Q: What does DFT-r2SCAN give for hexagonal YAu₂Ga in P6₃/mmc?
A: The electric field gradient V_zz at Au is -2.25 ×10²¹ V/m², the Au quadrupolar asymmetry parameter η_Q is 0.00, the abs(C_Q) for Au is 29.8 MHz and the highest ν_NQR(Au) is 14.9 MHz.